{"formula": "fergusonite lutetium tantalate", "sg": "#15", "xc": "HISS", "calculated maximum bandgap in the neighbourhood of the Fermi energy [eV]": 6.557, "calculated gap between the highest occupied and lowest unoccupied levels [eV]": 6.557}
{"formula": "TaRu2Ge", "sg": "I4/mmm", "xc": "BEEF-vdW", "DOS near E_F (about ±0.2 eV) [states/eV per atom]": 0.386, "average Fermi velocity [10⁵ m/s]": 4.971}
{"formula": "VTi2Se6", "sg": "#12", "xc": "r2SCAN+D3(BJ)", "average volume per atom [A^3/atom]": 21.9}
{"formula": "Ru6ZrSc5", "sg": "#71", "xc": "r²SCAN", "a [Å]": 4.530, "cell length b [Å]": 6.418, "c-axis lattice parameter [Å]": 13.57, "density ρ [g/cm3]": 7.767, "average nearest-neighbor distance [Å]": 2.763, "minimum interatomic distance [Å]": 2.755}
{"formula": "Heusler AlFe2Mn", "case": "Pt_{Al} defect, Pt doping level: 25%", "xc": "HISS", "remark": "not the ground state", "DOS near E_F (about ±0.4 eV) [states/eV per atom]": 0.382, "spin polarization ratio near the Fermi energy [%]": -34.91, "M_tot per cell [μB]": 41.56, "largest local spin magnetic moment μ_spin [μB]": 4.245}
{"formula": "Pd5Mg2P2", "sg": "#123", "case": "Au_{Pd} defect (14-fold site), 1 out of 20", "xc": "HISS", "DOS near E_F (about ±0.4 eV) [states/eV per atom]": 0.172}
{"formula": "AuPd2Ta", "sg": "#69", "xc": "SevenNet-0 (machine-learned potential)", "average volume per atom [A^3/atom]": 16.3}
{"formula": "filled skutterudite Fe4ThP12", "case": "neutral Fe_{P} defect, 34-atom host supercell, chemical potentials taken from the elemental phases", "xc": "HSE", "remark": "doubtful: it includes the strain energy of another functional's geometry", "defect formation energy [eV]": 3.51}
{"formula": "In3NPSb", "sg": "#8", "case": "neutral V_{In} defect (site 5 of 6), supercell size: 36 atoms", "xc": "HISS", "DOS near E_F (about ±0.4 eV) [states/eV per atom]": 0.057}
{"formula": "KBPO4F", "sg": "Cc", "xc": "HSE", "calculated maximum bandgap in the neighbourhood of the Fermi energy [eV]": 8.056, "calculated gap between the highest occupied and lowest unoccupied levels [eV]": 8.056}
{"formula": "hcp iron", "case": "Ge_{Fe} defect, 1 out of 36", "xc": "r²SCAN", "remark": "doubtful: the cells may be in different spin or electronic states, so their differences needn't come from the stated change", "substitution energy [eV]": -17.63}
{"formula": "W3Zr3N4", "sg": "#5", "xc": "MACE-MPA-0 (machine-learned potential)", "remark": "without LO-TO splitting", "top zone-centre optical mode [cm^-1]": 471}
{"formula": "Sb2STe2", "case": "two-dimensional (2D) nanosheet", "xc": "HLE16", "remark": "doubtful", "conduction band minimum below the vacuum level [eV]": 5.67}
{"formula": "VTi2Si3", "sg": "#38", "case": "(0 1 0) surface plane, 5.6 Å thick layer", "xc": "LDA", "remark": "doubtful: it includes the strain energy of another functional's geometry", "surface formation energy [J/m^2]": 2.40}
{"formula": "GaAlBAs3", "sg": "Pm", "case": "Si substituting for As (site 6 of 6), 1 in 24", "xc": "LDA", "remark": "doubtful: it includes the strain energy of another functional's geometry", "substitution energy [eV]": 0.73}
{"formula": "Au2PrSi2", "sg": "#139", "case": "(1 0 0) surface plane, 8.5 Å thick layer", "xc": "GGA-PBEsol", "magnetic moment [μB/atom]": 0.46}
{"formula": "Ga3AlIn3P2As5", "sg": "#8", "xc": "r²SCAN", "bulk elastic modulus [GPa]": 69}
{"formula": "Ru2Rh3CoAl6", "sg": "I4/mmm", "case": "neutral Ru-on-Al antisite (next to 4 Rh and 4 Ru), 24-atom cell", "xc": "HSE12s", "remark": "doubtful", "M_tot per cell [μB]": 5.316}
{"formula": "Ti3V2Al", "sg": "Cmmm", "xc": "PET-MAD-S 1.6 (machine-learned potential)", "remark": "doubtful: it relaxed to a cell whose proportions differ from the given one's by over 8%", "shear modulus (VRH average) [GPa]": 39.09, "E_VRH [GPa]": 105.6, "highest Γ-point phonon frequency of the simulation cell [cm^-1]": 342.4, "energy relative to the composition-weighted average of V5Al and Ti5Al in their Cmmm forms [meV per atom]": 60.22, "Poisson's ratio (Voigt–Reuss–Hill average)": 0.351, "longitudinal sound velocity v_l (polycrystalline) [km s⁻¹]": 5.930}
{"formula": "Ti6NO2", "sg": "#162", "case": "neutral V_{O} defect, supercell size: 27 atoms", "xc": "HSE", "DOS near E_F (about ±0.4 eV) [states/eV per atom]": 0.404}
{"formula": "AuGaSe2", "sg": "I-42m", "case": "(101) surface, 15.4 Å film", "xc": "HSE", "surface formation energy [J/m^2]": 0.23}
{"formula": "Nb2ScB6", "sg": "#191", "case": "(10-10) surface plane, 18.6 Å thick layer", "xc": "r²SCAN", "surface formation energy [J/m^2]": 3.62}
{"formula": "WTa", "sg": "#146", "xc": "PET-MAD-S 1.6 (machine-learned potential)", "mixing energy relative to Ta and W in the Pm-3n structure [meV per atom]": -27.80}
{"formula": "Rh3Ru", "sg": "#194", "case": "(0001) surface plane, 8.6 Å thick layer", "xc": "LDA", "remark": "doubtful: it includes the strain energy of another functional's geometry", "surface formation energy [J/m^2]": 2.71}
{"formula": "BiSr3O6", "sg": "#148", "xc": "GGA-PBEsol", "bulk elastic modulus [GPa]": 80}
{"formula": "CaYSn2", "sg": "P4/mmm", "case": "La substituting for Y, 25% La", "xc": "r²SCAN", "a [Å]": 3.509, "c-axis lattice parameter [Å]": 8.983, "average bond length at the dopant site (12 nearest neighbors) [Å]": 3.481, "relative change in volume per atom [%]": 1.418}
{"formula": "NaRbS", "sg": "#129", "case": "(1 0 0) surface plane, 4.7 Å thick layer", "xc": "SCAN", "ionization potential [eV]": 2.70}
{"formula": "MoCs2OBr5", "sg": "#107", "case": "S_{O} defect, 1 out of 4", "xc": "r²SCAN", "a [Å]": 7.637, "c-axis lattice parameter [Å]": 10.71, "d_avg (doped site to nearest atom) [Å]": 2.123, "relative change in volume per atom [%]": -0.048}
{"formula": "HfTi2C", "sg": "Cmmm", "case": "(100) surface, 9.2 Å film", "xc": "r2SCAN+SOC", "DOS near E_F (about ±0.2 eV) [states/eV per atom]": 0.970}
{"formula": "RuNiLaGe2", "sg": "#119", "case": "(1 0 0) surface plane, 12.2 Å thick layer", "xc": "r²SCAN", "DOS near E_F (about ±0.2 eV) [states/eV per atom]": 0.441}
{"formula": "CaAl2Si2-type Mg2BaAs2", "case": "(11-20) surface plane, 11.2 Å thick layer", "xc": "r2SCAN+rVV10", "calculated direct gap E_g,dir [eV]": 1.511}
{"formula": "LiH2N", "sg": "#15", "case": "two-dimensional (2D) nanosheet, 3 layers thick", "xc": "HSE06+D3", "cleavage energy [J/m^2]": 0.27}